Computed values

[r²SCAN] PdNi2Cr (space group #123): abs. cross section per particle volume (small sphere in water, 400–700 nm) = 17 μm²/μm³, abs. cross section per particle volume (small sphere in water, 700–1350 nm) = 4.1 μm²/μm³